Formula, Case, Theory, Remark, "DW motion barrier for a uniform one-step displacement of the whole wall, O confined to its cation tetrahedron [mJ/m²]"
(010) 180° DW in polar Pca21-phase Hf0.5Zr0.5O2, "with the tetragonal pattern kept and the polar layers shifted by half a cell, cations ordered in planes that alternate along c, at +2% biaxial strain across the polar axis", HSE06 on r2SCAN+rVV10 geometries, "not checked against measurements; no true barrier, as the top lies below an end in this method", -15.5